Calculated properties

According to DFT (PBEsol), the band of the bend of CH bonded to three Si (2 modes per cell) at the reacting site before the step Cl* + H* → HCl(g) (at neighbouring atoms of two dimers in one row (Si-Cl and C-H)) on 2×1 Si(001) surface (clean except at the reaction site) (in-plane cell area of 2.4 nm²) has a harmonic wavenumber (intensity-weighted mean) of 882 cm-1.

At the G0W0@ωB97X-D3(BJ)//ωB97X-D3(BJ) level, gaseous HO2 (name: hydroperoxyl radical) (remark: not checked against measurements) shows a binding energy of occupied level 1 (counted from the highest, with levels of like energy grouped) of 11.6 eV, a binding energy of occupied level 2 (counted from the highest, with levels of like energy grouped) of 12.2 eV, a binding energy of occupied level 3 (counted from the highest, with levels of like energy grouped) of 15.3 eV, a binding energy of occupied level 4 (counted from the highest, with levels of like energy grouped) of 16.9 eV, a binding energy of occupied level 5 (counted from the highest, with levels of like energy grouped) of 17.5 eV and a binding energy of occupied level 6 (counted from the highest, with levels of like energy grouped) of 19.3 eV.

According to RPBE ΔSCF on r2SCAN+rVV10 geometries, a C atom (bonded to 2 H and 2 C; one of 2 alike) of intact adsorbed butanal on bare Co(0001) (coverage 1.19 per nm²) (remark: not checked against measurements; the hole is probably overscreened in this small cell; a charge-transfer final state, so the main line may lie higher) has a core-level C 1s binding-energy shift (relative to C bonded to 2 H and 2 C in gaseous butanal, a mean over 2 such atoms, after adding the adsorbate-free surface's work function) of -1.13 eV.

At the PBEsol on r2SCAN geometries level, vacancy-assisted Fe migration in cubic IrAl (Pm-3m) (replacing iridium, with an iridium-site vacancy as its partner) (remark: the same calculation in r2SCAN missed its lab check; may not be converged with the cell's size; an upper bound) shows an activation energy of diffusion at a fixed vacancy concentration of 4.76 eV.

According to DFT (r2SCAN), Ca(Ga)–Be(Ga) in wurtzite gallium nitride (N↑ − N↓ equivalent to 0 μB at q = 0 and 1 μB at q = -1) has a mass-weighted displacement ΔQ between the charge states (0/-1) of 4.82 amu^½ Å and a largest displacement of an atom between the charge states (0/-1) of 0.73 Å.

At the DFT (PBEsol) level, Ti diffusion along the coincidence interface of Ru(0001) with Si-terminated 3C-SiC(111) (matched at 4:3 surface cells, rotated by 30°, SiC strained by 1.4% and 1.4%) (remark: the same calculation in r2SCAN missed its lab check; an idealized interface) shows an activation energy including any defect formation (along [2-1-10]) of 4.70 eV, an activation energy including any defect formation (along [01-10]) of 4.70 eV, an activation energy in the easiest direction minus the bulk's of -0.63 eV and an activation energy in the easiest direction minus the bulk's, plus the segregation energy of -1.58 eV.

According to DFT (r2SCAN), the recoil ejection of HfCl3 from the surface of monoclinic HfO2(-111), starting from the bare surface, with 2 Cl put in place of O at 5.3 per nm² (HfCl3 launched as a whole along the outward normal, its Hf having 3 bonds to surface Cl and lying 1.59 Å below the outermost atom, 1.31 nm² surface cell, T = 0 K) (remark: not checked against measurements) has a frozen-atom removal energy (to take neutral HfCl3 far away with every atom frozen) of 6.36 eV.

According to HSE06-D3(BJ)//r2SCAN+rVV10, the reaction O-Hf(C5H5)(NMe2)2* + H2O → O-Hf(C5H5)(NMe2)(OH)* + HNMe2 (co-reactant's ligand exchange; following O-H* + HfCp(NMe2)3 → O-Hf(C5H5)(NMe2)2* + HNMe2; the grafted Hf is bonded to two O and one OH of the surface) on hydroxylated monoclinic ZrO2(001), with 7.5 bridging OH per nm² (1.07 nm² cell) (remark: not checked against measurements) has an adsorption energy before reaction (negative if bound) of -0.85 eV, a reaction energy (from the separated reactants to the separated products) of -0.56 eV, a reaction energy (from the separated reactants to the separated products, at the best site found) of -1.07 eV, a reaction energy (from the separated reactants to the adsorbed products, before desorption) of -0.65 eV and a desorption energy of the gaseous product of 0.09 eV.